Calculated properties

compound & system & theory & remark & result \\
\hline
addition MoO₂Br₂(g) + HCHO(g) → Mo(HCOO)(OH)Br₂(g) & - & ωB97M-V//ωB97X-D3(BJ) & not checked against measurements & ΔHTS (T = 298 K, triplet, step 2/2, rel. to separated reactants) 234.7 kJ/mol \\
gas-phase reaction of Ir(acac)(CO)₂ with BH₃ to give IrH(CO)₂ and BH₂OC(CH₃)(CHC(CH₃)(O)) by ligand exchange & acac: acetylacetonate & PW6B95-D3(BJ)//ωB97X-D3(BJ) & not checked against measurements & enthalpy change at 298 K from the separated reactants to the singlet activated complex of step 1 of 2 -22.5 kJ/mol \\
gas-phase ligand exchange NiCp2 + AlCl3 → NiCpCl + AlCpCl2 & - & PW6B95-D3(BJ)//ωB97X-D3(BJ) & not checked against measurements & ΔHTS (T = 298 K, triplet, step 1/2, rel. to separated reactants) -31.5 kJ/mol \\
the gas-phase ligand exchange Rh(acac)(cod) + Zn(C2H5)2 → Rh(C2H5)(cod) + Zn(C2H5)(acac) & acac: acetylacetonate, cod: 1,5-cyclooctadiene & ωB97M-V//ωB97X-D3(BJ) & not checked against measurements; the saddle lies below the separated products; part of the path wasn't followed, so the barrier may be higher & activation enthalpy ΔH‡ at 298 K relative to separated reactants (singlet pathway) 11.7 kJ/mol \\
the gas-phase ligand exchange Rh(CH2CHCHCH2)Cp + AlH3 → RhH(CH2CHCHCH2) + AlH2Cp & - & ωB97M-V//ωB97X-D3(BJ) & not checked against measurements; one step's saddle wasn't found in DFT & enthalpy change at 298 K from the separated reactants to the singlet activated complex of step 1 of 2 17.6 kJ/mol \\
gas-phase reaction HfCpCl3 + HOSiH2OSiH2OH → Hf(OSiH2OSiH2OH)Cl3 + CpH & path: direct proton transfer from the second OH; second reactant: a molecular model of a pair of neighbouring silanols; surface modeled: silica & PW6B95-D3(BJ)//ωB97X-D3(BJ) & not checked against measurements & enthalpy change at 298 K from the separated reactants to the singlet activated complex of step 1 of 2 25.8 kJ/mol \\
vapor-phase ligand metathesis of TaCl₅ with Al(C₂H₅)₃ giving Ta(C₂H₅)Cl₄ and Al(C₂H₅)₂Cl & - & PW6B95-D3(BJ)//ωB97X-D3(BJ) & not checked against measurements & enthalpy change at 298 K from the separated reactants to the singlet activated complex of step 2 of 2 -77.1 kJ/mol \\
gas-phase oxidative addition WCp2 + CH4 → WH(CH3)Cp2 & - & PW6B95-D3(BJ)//ωB97X-D3(BJ) & the same calculation in ωB97M-V missed its lab check on activation energies; DFT didn't confirm the whole path; strong spin-orbit coupling is left out & enthalpy change at 298 K from the separated reactants to the singlet activated complex of step 2 of 2 25.4 kJ/mol \\
gas-phase oxidative-addition pathway from RhCl(CO) + SiH₂Cl₂ to Rh(SiH₂Cl)Cl₂(CO) & - & CCSD(T)//ωB97X-D3(BJ) & the same calculation in ωB97M-V missed its lab check on activation energies; a lower saddle may exist; its basis overbinds saddles with such heavy atoms, so the barrier is probably too low & enthalpy change at 298 K from the separated reactants to the singlet activated complex of step 2 of 2 -81.3 kJ/mol \\
gas-phase ligand exchange CoCp2 + AlH3 → CoHCp + AlH2Cp & - & ωB97M-V//ωB97X-D3(BJ) & not checked against measurements; one step's saddle wasn't found in DFT & transition-state enthalpy at 298 K (relative to the separated reactants, doublet path, step 1 of 2) 27.4 kJ/mol \\
gas-phase silylation Rh(C2H4)2(acac) + SiH4 → Rh(C2H4)2(SiH3) + Hacac & Hacac: acetylacetone (enol), acac: acetylacetonate & PBE0-D3(BJ)//ωB97X-D3(BJ) & not checked against measurements & enthalpy change at 298 K from the separated reactants to the singlet activated complex of step 1 of 2 18.7 kJ/mol \\
gas-phase ligand exchange Ru(dmpd)2 + AlH3 → RuH(dmpd) + AlH2(dmpd) & dmpd: 2,4-dimethylpentadienyl & ωB97M-V//ωB97X-D3(BJ) & not checked against measurements; one step's saddle wasn't found in DFT & enthalpy change at 298 K from the separated reactants to the singlet activated complex of step 1 of 2 21.9 kJ/mol \\
vapor-phase ligand metathesis of WF₆ with BH₃ giving WHF₅ and BH₂F & - & PW6B95-D3(BJ)//ωB97X-D3(BJ) (ωB97X-V for some structures) & not checked against measurements & enthalpy change at 298 K from the separated reactants to the singlet activated complex of step 2 of 2 11.4 kJ/mol \\
oxidative-addition channel of the gas-phase Ir(acac)(CO) + CH₄ reaction leading to IrH(acac)(CH₃)(CO) & acac: acetylacetonate & ωB97M-V//ωB97X-D3(BJ) & this method missed its lab check on activation energies & enthalpy change at 298 K from the separated reactants to the singlet activated complex of step 2 of 2 -83.6 kJ/mol \\
gas-phase reaction of Ir(acac)(CO)₂ with SiCl₄ to give IrCl(CO)₂ and SiCl₃OC(CH₃)(CHC(CH₃)(O)) by ligand exchange & acac: acetylacetonate & PBE0-D3(BJ)//ωB97X-D3(BJ) & not checked against measurements & enthalpy change at 298 K from the separated reactants to the singlet activated complex of step 2 of 2 50.4 kJ/mol \\
gas-phase insertion pathway from SiH₄ + SiH₂ to Si₂H₆ & - & PBE0-D3(BJ)//ωB97X-D3(BJ) & the same calculation in ωB97M-V missed its lab check on activation energies; part of the path wasn't followed, so the barrier may be higher & activation enthalpy ΔH‡ at 298 K relative to separated reactants (singlet pathway) -51.4 kJ/mol \\
gas-phase oxidative addition Ru(chd)(CO)2 + H2 → RuH2(chd)(CO)2 & chd: 1,3-cyclohexadiene & ωB97M-V//ωB97X-D3(BJ) & this method missed its lab check on activation energies; a lower saddle may exist & enthalpy change at 298 K from the separated reactants to the singlet activated complex of step 2 of 2 -50.8 kJ/mol \\
vapor-phase ligand metathesis of NbCl₅ with Al(CH₃)₃ giving Nb(CH₃)Cl₄ and Al(CH₃)₂Cl & - & ωB97M-V//ωB97X-D3(BJ) & not checked against measurements & enthalpy change at 298 K from the separated reactants to the singlet activated complex of step 2 of 2 -72.4 kJ/mol \\
vapor-phase ligand metathesis of MoF₆ with Al(CH₃)₂Cl giving MoClF₅ and Al(CH₃)₂F & - & r2SCAN-D4//ωB97X-D3(BJ) & not checked against measurements & enthalpy change at 298 K from the separated reactants to the singlet activated complex of step 1 of 2 -14.0 kJ/mol \\
gas-phase reaction Al(CH3)3 + Si(OH)3(Si(OH)3) → Al(Si(OH)3)(CH3)2 + Si(OH)3(CH3) & second reactant: a molecular model of an oxygen vacancy, which is an Si-Si bond; surface modeled: silica & PBE0-D3(BJ)//ωB97X-D3(BJ) & not checked against measurements; another of the model's groups binds in the highest saddle, which may lie too low & enthalpy change at 298 K from the separated reactants to the singlet activated complex of step 2 of 2 49.3 kJ/mol \\
vapor-phase ligand metathesis of VOCl₃ with BH₃ giving VH(O)Cl₂ and BH₂Cl & - & PBE0-D3(BJ)//ωB97X-D3(BJ) & not checked against measurements & enthalpy change at 298 K from the separated reactants to the singlet activated complex of step 2 of 2 -34.2 kJ/mol \\
the gas-phase silylation PtCl2(CO)2 + SiH2Cl2 → Pt(SiHCl2)Cl(CO)2 + HCl & - & r2SCAN-D4//ωB97X-D3(BJ) & not checked against measurements; a lower saddle may exist & enthalpy change at 298 K from the separated reactants to the singlet activated complex of step 1 of 2 109.8 kJ/mol \\
gas-phase silylation RuCp2 + SiH4 → Ru(SiH3)Cp + CpH & - & ωB97M-V//ωB97X-D3(BJ) & not checked against measurements & enthalpy change at 298 K from the separated reactants to the singlet activated complex of step 1 of 2 152.7 kJ/mol \\
gas-phase reaction SiCl(CH3)3 + Si(NH2)(OSiH3)3 → Si(CH3)3(NHSi(OSiH3)3) + HCl & second reactant: a molecular model of an amino group on oxide; surface modeled: silicon oxynitride & ωB97M-V//ωB97X-D3(BJ) & not checked against measurements & enthalpy change at 298 K from the separated reactants to the singlet activated complex of step 2 of 2 10.6 kJ/mol \\